We ran r²SCAN, for its lowest face on TmZr2Pd9 (space group P4/mmm) and found that its surface energy is 1.79 J/m2 and its Φ is 4.22 eV.
When Zr4CN3 (space group Cmmm) is calculated with r²SCAN, for its lowest face, the surface energy is 1.62 J/m2 and the Φ is 2.34 eV.
When MnPd5Sb (space group P4/mmm) is calculated with r²SCAN, for its lowest face, the surface energy is 1.29 J/m2 and the Φ is 4.75 eV.
We ran r²SCAN+rVV10, for its lowest face on monoclinic HfN₄Sc₅ (space group C2/m) and found that its surface energy is 1.41 J/m2 and its Φ is 2.72 eV.